Crystal, Symmetry, System, Functional, Remark, Defect formation energy [eV]
RbAgInCl6, C2, "neutral Ag interstitial, 27-atom cell, from the pure elements", r²SCAN, -, -1.22
Sc3RhAu2, "P4/mmm, No. 123", "neutral point defect V_Rh, 24-site supercell, all Δμ = 0 relative to the elemental phases", SCAN+rVV10, doubtful: it includes the strain energy of another functional's geometry, 2.68
PtGaAl4, Fddd, "neutral Al-on-Ga antisite, 24-atom cell, from the pure elements", WC, doubtful: it includes the strain energy of another functional's geometry, 0.64
La2PtPdP2, "P-6m2, No. 187", "neutral point defect H_i, 24-site supercell, all Δμ = 0 relative to the elemental phases", HSE06, doubtful: it includes the strain energy of another functional's geometry, 0.17
Nb3Mo13, Pm-3m, "neutral Mo vacancy (site 1 of 4), 32-atom cell, Mo-rich", r2SCAN+D3(BJ), doubtful, 4.21
CsKIn2I4, P2/m, "neutral In vacancy (site 1 of 2), 32-atom cell, from the pure elements", LDA, doubtful, 0.82
Ca2Ga2Al5, "P4/mmm, No. 123", "neutral point defect Ga_Al (10-fold site), 36-site supercell, all Δμ = 0 relative to the elemental phases", LDA, -, -0.09
SrPb3Ti4O12, "Amm2, No. 38", "neutral point defect V_O (site 3 of 5), 40-site supercell, all Δμ = 0 relative to the elemental phases", HSE06, doubtful: it relaxed to a cell whose proportions differ from the given one's by over 8%, 5.30
Pt2NiCu5, "Pbam, No. 55", "neutral point defect Ni_Cu (site 3 of 3), 32-site supercell, all Δμ = 0 relative to the elemental phases", r²SCAN, -, 0.27
TiCu6Al6, "C2/m, No. 12", "neutral point defect V_Cu (site 1 of 2), 26-site supercell, all Δμ = 0 relative to the elemental phases", MS1, doubtful: it includes the strain energy of another functional's geometry, 1.38
Cs2NaAlF6, "Fm-3m, No. 225", "neutral point defect V_Al, 40-site supercell, all Δμ = 0 relative to the elemental phases", HSE06, doubtful: it includes the strain energy of another functional's geometry, 20.91
Li2TiF6, "P-31m, No. 162", "neutral point defect V_F, 27-site supercell, all Δμ = 0 relative to the elemental phases", LDA, doubtful: it includes the strain energy of another functional's geometry, 5.47
Sn2BiSbSe5, "Cm, No. 8", "neutral point defect V_Se (site 4 of 5), 36-site supercell, all Δμ = 0 relative to the elemental phases", PBEsol, -, 1.70
Pb6Cd2SeTe7, Pm, "neutral O interstitial, 32-atom cell, from the pure elements", r2SCAN+rVV10, -, -0.67
Cs2PdI2Cl4, "I4/mmm, No. 139", "neutral point defect V_Cs, 36-site supercell, all Δμ = 0 relative to the elemental phases", r2SCAN+SOC, doubtful: it includes the strain energy of another functional's geometry, 4.84
CaSiF6, "Fm-3m, No. 225", "neutral point defect V_Si, 32-site supercell, all Δμ = 0 relative to the elemental phases", LDA, doubtful: it includes the strain energy of another functional's geometry, 21.87